DFT results

We ran hybrid DFT (HSE06) on the Bi$_4$O$_{11}$Ta$_2$(001) surface (P$\bar{1}$, No. 2) (terminated by a half-occupied layer of O, with O beneath, from the bulk band edges) and found that its E$_{vac}$ − E$_{CBM}$ is 3.38 eV.

We ran hybrid DFT (HSE06) on the diamond cubic elemental silicon(111) surface (Si-terminated, with Si beneath, from the bulk band edges) and found that its E$_{vac}$ − E$_{CBM}$ is 4.09 eV. Measurements on the (111) surface of Si (Fd-3m) find an electron affinity of 4.05 eV ((111) face).

We ran hybrid DFT (HSE06) on the (010) face of krauskopfite (BaSi$_2$O$_4$(OH)$_2$·2H$_2$O) (terminated by H (out of OH), with O, H, O (out of OH) and H beneath, from the bulk band edges) and found that its E$_{vac}$ − E$_{CBM}$ is 0.74 eV.

We ran hybrid DFT (HSE06) on the Cu$_2$H$_2$KO$_{10}$S$_2$(20$\bar{1}$) surface (C2/m, No. 12) (O-terminated, with SO and H beneath, from the bulk band edges) and found that its E$_{vac}$ − E$_{CBM}$ is 7.53 eV.

We ran hybrid DFT (HSE06) on the Cu$_3$O$_5$Sr$_2$(001) surface (Immm, No. 71) (SrO-terminated, with CuO beneath, from the bulk band edges) and found that its E$_{vac}$ − E$_{CBM}$ is 1.46 eV.

When the O$_4$TaV(010) surface (C2/m, No. 12) (O4TaV-terminated, with O4TaV beneath, from the bulk band edges) is calculated with r²SCAN+U, the E$_{vac}$ − E$_{CBM}$ is 3.62 eV.

When the B$_2$Cu$_2$S$_3$Se(20$\bar{1}$) surface (C2, No. 5) (S-terminated, with B beneath, from the bulk band edges) is calculated with DFT (r2SCAN), the E$_{vac}$ − E$_{CBM}$ is 3.73 eV.

We ran DFT (r2SCAN) on the zirconium selenite(010) surface (P2$_1$/c, No. 14) (O-terminated, with O beneath, from the bulk band edges) and found that its E$_{vac}$ − E$_{CBM}$ is 2.76 eV.

When the (110) surface of stannite Cu2CdGeSe4 (I-42m) (ending in Se over 2 Cu, from the bulk band edges) is calculated with DFT (r2SCAN), the E$_{vac}$ − E$_{CBM}$ is 5.41 eV.

When the (110) surface of AlCl3 (C2/m) (ending in Cl over Al, from the bulk band edges) is calculated with hybrid DFT (HSE06), the E$_{vac}$ − E$_{CBM}$ is 3.26 eV.

When the RhSSb(110) surface (P2$_1$3, No. 198) (S-terminated, with Rh beneath, from the bulk band edges) is calculated with hybrid DFT (HSE06), the E$_{vac}$ − E$_{CBM}$ is 3.88 eV.

When the O$_8$PVY$_2$(100) surface (I$\bar{4}$m2, No. 119) (O-terminated, with O and Y$_2$VO$_4$P beneath, from the bulk band edges) is calculated with DFT (r2SCAN), the E$_{vac}$ − E$_{CBM}$ is 4.41 eV.

When the F$_6$FeGa(11$\bar{2}$0) surface (R$\bar{3}$, No. 148) (terminated by 2 F, with F beneath, from the bulk band edges) is calculated with hybrid DFT (HSE06), the E$_{vac}$ − E$_{CBM}$ is 7.08 eV.

When the S$_3$SeSi$_2$(40$\bar{1}$) surface (Cm, No. 8) (S-terminated, with S beneath, from the bulk band edges) is calculated with hybrid DFT (HSE06), the E$_{vac}$ − E$_{CBM}$ is 3.27 eV.

We ran DFT (r2SCAN) on the (102) facet of Cu$_{2}$InBSe$_{4}$ (I$\bar{4}$) (Se-terminated, with Cu$_{2}$InBSe$_{2}$ beneath, from the bulk band edges) and found that its E$_{vac}$ − E$_{CBM}$ is 4.22 eV.

When the Cu$_3$O$_{16}$P$_4$Sr$_3$(100) surface (C2/c, No. 15) (Cu-terminated, with O beneath, from the bulk band edges) is calculated with DFT (r2SCAN), the E$_{vac}$ − E$_{CBM}$ is 5.05 eV.

When the GaO$_3$V(10$\bar{1}$0) surface (P6$_3$/mmc, No. 194) (GaO$_2$-terminated, with V$_2$O$_2$ beneath, from the bulk band edges) is calculated with hybrid DFT (HSE06), the E$_{vac}$ − E$_{CBM}$ is 2.79 eV.

We ran DFT (r2SCAN) on the (11-1) surface of wolframite InTaO4 (P2/c) (ending in O over O and O, from the bulk band edges) and found that its E$_{vac}$ − E$_{CBM}$ is 3.49 eV.

We ran hybrid DFT (HSE06) on the Mn$_3$O$_4$Rb$_2$(110) surface (C2/c, No. 15) (Rb-terminated, with O beneath, from the bulk band edges) and found that its E$_{vac}$ − E$_{CBM}$ is 0.15 eV.

When the LaO$_6$PdSb(10$\bar{1}$0) surface (P$\bar{3}$1c, No. 163) (terminated by a half-occupied layer of La$_2$O$_4$, with PdSb beneath, from the bulk band edges) is calculated with DFT (r2SCAN), the E$_{vac}$ − E$_{CBM}$ is 3.87 eV.

We ran hybrid DFT (HSE06) on the Ba$_8$Hf$_3$O$_{24}$Sb$_4$(112) surface (I4/mmm, No. 139) (terminated by a half-occupied layer of Sb, with Ba$_4$O$_{12}$ beneath, from the bulk band edges) and found that its E$_{vac}$ − E$_{CBM}$ is 0.72 eV.

When the (10-12) surface of SrAgP (P63/mmc) (ending in AgP over 2 Sr, from the bulk band edges) is calculated with DFT (r2SCAN), the E$_{vac}$ − E$_{CBM}$ is 2.37 eV.

When the EuKO$_3$Pd(201) surface (C2/m, No. 12) (O-terminated, with Eu beneath, from the bulk band edges) is calculated with DFT (r2SCAN), the E$_{vac}$ − E$_{CBM}$ is 3.87 eV.

We ran hybrid DFT (HSE06) on the BaCoO$_7$P$_2$(001) surface (P$\bar{1}$, No. 2) (BaO-terminated, with PO$_2$ beneath, from the bulk band edges) and found that its E$_{vac}$ − E$_{CBM}$ is 1.38 eV.

We ran hybrid DFT (HSE06) on the BNa$_2$O$_5$U(110) surface (Cmcm, No. 63) (O-terminated, with O beneath, from the bulk band edges) and found that its E$_{vac}$ − E$_{CBM}$ is 2.05 eV.

We ran DFT (r2SCAN) on the (011) surface of Re3S4Br (P21/c) (ending in Br over S, from the bulk band edges) and found that its E$_{vac}$ − E$_{CBM}$ is 4.65 eV.

We ran hybrid DFT (HSE06) on the (010) surface of In2W3O12 (Pbcn) (ending in 4 O over W and 2 W, from the bulk band edges) and found that its E$_{vac}$ − E$_{CBM}$ is 5.02 eV.

We ran hybrid DFT (HSE06) on the Ga$_2$Mg$_2$S$_2$Se$_3$(0001) surface (P$\bar{3}$m1, No. 164) (Se-terminated, with Ga beneath, from the bulk band edges) and found that its E$_{vac}$ − E$_{CBM}$ is 3.75 eV.

We ran hybrid DFT (HSE06) on the MgSe$_8$Zn$_7$(110) surface (F$\bar{4}$3m, No. 216) (MgZn$_3$Se$_4$-terminated, with Zn$_4$Se$_4$ beneath, from the bulk band edges) and found that its E$_{vac}$ − E$_{CBM}$ is 3.81 eV.

We ran hybrid DFT (HSE06) on the copper sesquioxide(0001) surface (R$\bar{3}$c, No. 167) (Cu-terminated, with 3 O beneath, from the bulk band edges) and found that its E$_{vac}$ − E$_{CBM}$ is 5.33 eV.

We ran r²SCAN+rVV10 on the LuRbS$_2$(10$\bar{1}$4) surface (R$\bar{3}$m, No. 166) (S-terminated, with RbLu beneath, from the bulk band edges) and found that its E$_{vac}$ − E$_{CBM}$ is 2.18 eV.

When the (110) surface of Li2TiF6 (P42/mnm) (ending in F over 2 F, from the bulk band edges) is calculated with hybrid DFT (HSE06), the E$_{vac}$ − E$_{CBM}$ is 4.65 eV.